Calculated properties

Zr6RhAl2 (P-62m), Si substituting for Al, 1 in 6 by r²SCAN -> substitution energy -0.88 eV
BaCa2Mg2In2 (R-3m), (11-20) surface, 5.1 Å film by MACE-MPA-0 (machine-learned potential) -> surface energy 0.48 J/m2
tetragonal Ir2Sc3Mg (No. 123), Cd(Mg), site fraction 1/4 by HSE06 -> substitution energy -0.43 eV
monoclinic Ge3AsP2 (No. 12), Al(Ge) (next to 1 Ge and 3 P), site fraction 1/18 by PET-OMat-S+D3(BJ) (machine-learned potential) -> substitution energy -0.34 eV